rock-salt MgO co-substituted on the Mg site by 1 Nb and 3 Li in 16 formula units, lowest-energy configuration found, zero stress, space group Fmm2 by HSE06 on r2SCAN+rVV10 geometries (remark: not checked against measurements) -> calculated VBM–CBM gap 4.7 eV
reaction Co(iPr-amd)2* → Co(iPr-amd)* + iPr-amd* on Si-terminated CoSi2(111) precovered with 2.0 N(CH3)2 per nm², 1.49 nm² cell, iPr-amd: N,N'-diisopropylacetamidinate by r2SCAN+rVV10//rev-vdW-DF2 (remark: the same calculation in rev-vdW-DF2 missed its lab check on clean surfaces' barriers; a lower path may have been missed; only an estimate, as no saddle converged; may be bound too weakly, as this method favours another spin) -> activation barrier relative to the adsorbed reactant 0.16 eV, apparent activation barrier, referenced to the gas-phase reactant -0.82 eV
a 4-atom Mg cluster on hydroxylated monoclinic HfO2(-111), with 2.3 terminal OH and 2.3 bridging OH per nm², lowest heaped or upright form by r2SCAN+rVV10 (remark: may include a change of the surface itself) -> min. d(Mg–Mg), intracluster 2.85 Å, shortest distance to a surface O atom 1.96 Å, net Hirshfeld spin moment of the cluster 0.0 μB, binding energy of the cluster to the surface, relative to the free cluster in the same frozen geometry (positive if bound) 4.04 eV
layer of atomic H on the ferromagnetic Ni(111) surface, hydrogen coverage 10.5 nm⁻² by RPBE on rescaled rev-vdW-DF2 geometries (remark: the same calculation in rev-vdW-DF2 missed its lab check on pure metals) -> average adsorption energy per hydrogen atom relative to ½ H₂(g), exothermic adsorption negative -0.40 eV